First-principles data

Pca2_1 HfO₂ (001) slab in vacuum (6 cation layers), polar direction [001], 1×2 periodicity, adsorbed F⁻ (positive face) and F substituting for lattice O (negative face), each at 1 per 52 Å² cell by r2SCAN on r2SCAN+rVV10 geometries (remark: not checked against measurements) -> energy of the parent bulk crystal relative to the bulk monoclinic (P21/c) phase 61.7 meV per cation, vacuum level difference between the polar faces (positive minus negative) -0.25 eV